DFT results

Q: What does ωB97X-D3(BJ) give for gaseous SbCl3(SMe2) (name: trichloro(dimethyl sulfide)antimony)?
A: The Hirshfeld charge on Sb is 0.44 e, the lowest net atomic charge on Cl from Hirshfeld population analysis is -0.23 e, the most positive Hirshfeld charge on a single Cl atom is -0.17 e and the summed Hirshfeld atomic charges of the dimethyl sulfide ligand is 0.14 e.